Computed values

[PBE] Cl2Hg2Se2Zn in I212121, orthorhombic: magnetic moment per atom = 0.00 μ_B/atom